DFT results

r²SCAN with hybrid band edges gives a film of Si$_{0.9}$P$_{0.1}$O$_{1.76}$N$_{0.2}$ on GaN (remark: a learned potential made the glass) a hole barrier of 1.68 eV. r²SCAN with HSE06 band edges gives an AlV/ZrO$_2$ gate stack (remark: a learned potential made the glass; doubtful) a hole barrier of 4.081 eV. r²SCAN with HSE06 band edges gives Os3Hf on amorphous SiO2 (remark: a learned potential made the glass; doubtful) a hole barrier of 5.17 eV. r²SCAN with HSE06 band edges predicts that Ca3Sr on amorphous HfO2 (remark: a learned potential made the glass; doubtful) has a hole barrier of 4.579 eV. r²SCAN with HSE06 band edges predicts that a crystalline WAlC$_2$/Al$_2$O$_3$ gate stack, with 4.5 O/nm² at the interface (remark: a learned potential made the glass; doubtful) has a hole barrier of 4.10 eV. r²SCAN with HSE06 band edges predicts that a BaLu/Al$_2$O$_3$ gate stack (remark: a learned potential made the glass; doubtful) has a hole barrier of 5.155 eV. r²SCAN with HSE06 band edges gives a largely disordered CaW/Al$_2$O$_3$ gate stack, with 7 O/nm² at the interface (remark: a learned potential made the glass; doubtful) a hole barrier of 5.127 eV. r²SCAN with hybrid band edges predicts that a film of Zn$_{0.6}$Si$_{0.4}$O$_{1.4}$ on GaN (remark: a learned potential made the glass) has a hole barrier of 1.221 eV. r²SCAN with HSE06 band edges predicts that a crystalline W$_3$HfN$_4$/ZrO$_2$ gate stack (remark: a learned potential made the glass; doubtful) has a hole barrier of 3.653 eV. r²SCAN+rVV10 with HSE06 band edges gives Fm-3m HfN(100) on I-43d Bi4Si3O12(100) (remark: this method failed a lab check: a barrier's change between two metals on one substrate) a hole barrier of 2.91 eV. r²SCAN with HSE06 band edges predicts that a Ca$_3$Sr/Al$_2$O$_3$ gate stack (remark: a learned potential made the glass; doubtful) has a hole barrier of 5.072 eV. r²SCAN with HSE06 band edges predicts that a CrIr/Al$_2$O$_3$ gate stack (remark: a learned potential made the glass; doubtful) has a hole barrier of 3.879 eV. r²SCAN with HSE06 band edges gives a crystalline NbRh/HfO$_2$ gate stack (remark: a learned potential made the glass; doubtful) a hole barrier of 3.823 eV. r²SCAN with hybrid band edges gives a film of Hf$_2$Y$_2$O$_7$ on GaN (remark: a learned potential made the glass) a hole barrier of 1.305 eV. r²SCAN with HSE06 band edges gives CoNi on amorphous ZrO2 (remark: a learned potential made the glass; doubtful) a hole barrier of 3.477 eV. r²SCAN with hybrid band edges gives a film of Ga$_{0.9}$Sn$_{0.1}$O$_{1.55}$ on 4H-SiC (remark: a learned potential made the glass) a hole barrier of 2.523 eV. r²SCAN with hybrid band edges predicts that a film of Sc$_{0.7}$Y$_{0.3}$O$_{1.5}$ on 4H-SiC (remark: a learned potential made the glass) has a hole barrier of 2.25 eV. r²SCAN with HSE06 band edges gives IrSb on amorphous HfO2 (remark: a learned potential made the glass; doubtful) a hole barrier of 3.094 eV. r²SCAN with HSE06 band edges gives a crystalline Ni/HfO$_2$ gate stack, with 7 O/nm² at the interface (remark: a learned potential made the glass; doubtful) a hole barrier of 2.014 eV. r²SCAN with hybrid band edges predicts that a film of Si$_{0.7}$Er$_{0.3}$O$_{1.85}$ on 4H-SiC (remark: a learned potential made the glass; 4f levels left out) has a hole barrier of 2.549 eV. r²SCAN with HSE06 band edges predicts that a W$_3$Tl/ZrO$_2$ gate stack (remark: a learned potential made the glass; doubtful) has a hole barrier of 3.743 eV. r²SCAN with HSE06 band edges predicts that PtSb on amorphous Al2O3 (remark: a learned potential made the glass; doubtful) has a hole barrier of 3.553 eV. r²SCAN with HSE06 band edges gives an AgGa/ZrO$_2$ gate stack (remark: a learned potential made the glass; doubtful) a hole barrier of 3.936 eV. r²SCAN with hybrid band edges gives a film of Ti$_{0.9}$Ta$_{0.1}$O$_{2.05}$ on 4H-SiC (remark: a learned potential made the glass) a hole barrier of 1.804 eV. r²SCAN with HSE06 band edges predicts that a CdW/ZrO$_2$ gate stack (remark: a learned potential made the glass; doubtful) has a hole barrier of 3.951 eV. r²SCAN with HSE06 band edges predicts that a largely disordered BeTa/HfO$_2$ gate stack, with 2 O/nm² at the interface (remark: a learned potential made the glass; doubtful) has a hole barrier of 4.089 eV. r²SCAN with HSE06 band edges gives Pb3Co on amorphous Al2O3 (remark: a learned potential made the glass; doubtful) a hole barrier of 4.272 eV. r²SCAN with HSE06 band edges gives a crystalline Ti$_3$ZrN$_4$/ZrO$_2$ gate stack, with 7 O/nm² at the interface (remark: a learned potential made the glass; doubtful) a hole barrier of 3.06 eV. r²SCAN with HSE06 band edges gives a crystalline Tc$_3$Al/HfO$_2$ gate stack (remark: a learned potential made the glass; doubtful) a hole barrier of 3.705 eV. r²SCAN+rVV10 with HSE06 band edges gives monolayer Bi2Se3 on Ir(111) (remark: this method failed a lab check: a barrier's change between two contacts, against spectra) a hole barrier of 1.582 eV. r²SCAN with HSE06 band edges gives a crystalline Hf$_3$MoC$_4$/HfSiO$_4$ gate stack, with 2 O/nm² at the interface (remark: a learned potential made the glass; doubtful) a hole barrier of 3.27 eV. r²SCAN with hybrid band edges predicts that a film of HfO$_{1.22}$N$_{0.52}$ on GaN (remark: a learned potential made the glass) has a hole barrier of 0.183 eV.